ordered Zn₁.₅Cd₀.₅SnO₄ (space group Pm), neutral Oᵢ, 28-atom supercell
functional: r2SCAN
calculated widest band gap in the vicinity of the Fermi level: 1.341 eV
calculated highest occupied to lowest unoccupied eigenvalue gap: 1.341 eV

CoGeNiSi(110) slab (space group Pmm2), film 4.4 angstroms in thickness
functional: PBEsol
remark: doubtful: the cells may differ in a second way, such as a distortion that only some of them made, so their differences needn't come from the stated change
electron work function: 4.9 eV

CO₂(0001) slab (space group P3₁21), film 6.1 angstroms in thickness
functional: MACE-MPA-0 (machine-learned potential)
E_surf: -1.0 J m-2

Al₂GeNi₉(0001) slab (space group P3̄m1), film 18.3 angstroms in thickness
functional: PBEsol
remark: doubtful
net spin moment: 0.0 Bohr magnetons per atom

ordered Ta₀.₅Nb₀.₅As₀.₅P₀.₅ (space group Imm2)
functional: PBEsol
formation energy per atom: -0.9 eV atom⁻¹

L10 NiPt(110) slab, film 9.5 angstroms in thickness
functional: vdW-DF-cx
electron work function: 5.1 eV

MoSi2-type CuHf₂ (space group I4/mmm)
functional: PBE
electronic density of states near the Fermi level (within about 0.4 eV): 0.569 states/eV per atom

ordered Ta₀.₅Nb₀.₅Tc (space group Fm3̄m)
functional: PBE
Fermi velocity averaged over the Fermi surface: 5.111 10⁵ m/s